{"formula": "(010)-oriented Cs2 Sb1 Tl1 surface", "sg": "P2₁/m", "case": "slab thickness = 7.1 Å", "xc": "HSE06", "average distance from each atom to its closest neighbor [Å]": 3.309, "film thickness t from the outermost nuclear positions [Å]": 6.226, "shortest interatomic distance d_min [Å]": 2.668}
{"formula": "In3PAs2", "sg": "I-4m2", "case": "(100) surface, 8.5 Å film", "xc": "r2SCAN", "average distance from each atom to its closest neighbor [Å]": 2.582, "film thickness t from the outermost nuclear positions [Å]": 7.020, "shortest interatomic distance d_min [Å]": 2.525}
{"formula": "Bi1 S1 Sb1 Te2", "sg": "Cm", "case": "2D form, number of layers: 2", "xc": "rev-vdW-DF2", "average distance from each atom to its closest neighbor [Å]": 2.904, "thickness t measured between outermost atomic centres [Å]": 17.20, "average layer spacing d_avg [Å]": 9.927}
{"formula": "(100)-oriented As1 Ca1 F1 Ru1 surface", "sg": "P4/nmm", "case": "slab thickness = 4.0 Å", "xc": "r2SCAN", "average distance from each atom to its closest neighbor [Å]": 2.298, "film thickness t from the outermost nuclear positions [Å]": 2.640, "shortest interatomic distance d_min [Å]": 2.254}
{"formula": "(100)-oriented Nb1 Si6 Ta1 W1 surface", "sg": "Fmm2", "case": "slab thickness = 9.2 Å", "xc": "r2SCAN", "average distance from each atom to its closest neighbor [Å]": 2.573, "film thickness t from the outermost nuclear positions [Å]": 7.076, "shortest interatomic distance d_min [Å]": 2.479}
{"formula": "B4 Ca1 Nb1", "case": "film, in (11-20) orientation,, thickness ≈ 8 Å, Sr substituted for the outermost Ca", "xc": "PBEsol", "average distance from each atom to its closest neighbor [Å]": 2.001, "thickness t measured between outermost atomic centres [Å]": 7.605, "separation between a replacement atom and the closest atom in the rest of the thin film [Å]": 2.931}
{"formula": "(001)-oriented Ba2 Ir1 O4 surface", "sg": "I4/mmm", "case": "slab thickness = 6.6 Å", "xc": "r2SCAN", "average distance from each atom to its closest neighbor [Å]": 2.247, "film thickness t from the outermost nuclear positions [Å]": 4.118, "shortest interatomic distance d_min [Å]": 2.011}
{"formula": "(110)-oriented Ca1 Ga1 I3 surface", "sg": "C2/m", "case": "slab thickness = 12.9 Å", "xc": "r2SCAN", "average distance from each atom to its closest neighbor [Å]": 3.066, "film thickness t from the outermost nuclear positions [Å]": 12.32, "shortest interatomic distance d_min [Å]": 2.897}
{"formula": "(110)-oriented C3 Hf2 Zr1 surface", "sg": "I4/mmm", "case": "slab thickness = 4.6 Å", "xc": "r2SCAN", "average distance from each atom to its closest neighbor [Å]": 2.202, "film thickness t from the outermost nuclear positions [Å]": 2.242, "shortest interatomic distance d_min [Å]": 2.190}
{"formula": "(101)-oriented Al3 Ni2 Pd1 surface", "sg": "P4/mmm", "case": "slab thickness = 8.3 Å", "xc": "r2SCAN", "average distance from each atom to its closest neighbor [Å]": 2.448, "film thickness t from the outermost nuclear positions [Å]": 7.200, "shortest interatomic distance d_min [Å]": 2.350}
{"formula": "Cd2Zn2S3Se", "sg": "R3m", "case": "(11-20) surface, 10.0 Å film", "xc": "HSE06", "average distance from each atom to its closest neighbor [Å]": 2.398, "film thickness t from the outermost nuclear positions [Å]": 8.620, "shortest interatomic distance d_min [Å]": 2.268}
{"formula": "(10-11)-oriented AlB2-type magnesium diboride surface", "sg": "P6/mmm", "case": "slab thickness = 8.5 Å", "xc": "r2SCAN", "average distance from each atom to its closest neighbor [Å]": 1.927, "film thickness t from the outermost nuclear positions [Å]": 6.744, "shortest interatomic distance d_min [Å]": 1.630}